Simulation summary

compound, space group, method, result
FrLi3Po2, C2/m, r2SCAN+rVV10, average net Bader charge per Fr atom 0.75 e; average net Bader charge per Li atom 0.87 e; average net Bader charge per Po atom -1.68 e
MoO3, P-1, r2SCAN, average net Bader charge per Mo atom 2.87 e; average net Bader charge per O atom -0.96 e
Na3Bi(BO3)(PO4), P21/m, r2SCAN, average net Bader charge per Na atom 0.89 e; average net Bader charge per Bi atom 2.00 e; average net Bader charge per B atom 2.39 e; average net Bader charge per P atom 3.85 e; average net Bader charge per O atom -1.56 e
Sc4GaSbN, Cmcm, r2SCAN, average net Bader charge per Sc atom 1.51 e; average net Bader charge per Ga atom -2.10 e; average net Bader charge per Sb atom -1.95 e; average net Bader charge per N atom -2.00 e
Ca3Ga2Si3O12 garnet, -, r2SCAN, average net Bader charge per Ca atom 1.61 e; average net Bader charge per Ga atom 2.07 e; average net Bader charge per Si atom 3.30 e; average net Bader charge per O atom -1.57 e
SrMgCu10, Pmmm, r2SCAN, average net Bader charge per Sr atom 1.34 e; average net Bader charge per Mg atom 1.59 e; average net Bader charge per Cu atom -0.29 e
CoSn2V3(PO4)6, P1, r2SCAN+U, average net Bader charge per Co atom 1.51 e; average net Bader charge per Sn atom 1.55 e; average net Bader charge per V atom 2.34 e; average net Bader charge per P atom 3.89 e; average net Bader charge per O atom -1.46 e
fergusonite YNbO4, -, r2SCAN, average net Bader charge per Y atom 2.31 e; average net Bader charge per Nb atom 2.80 e; average net Bader charge per O atom -1.28 e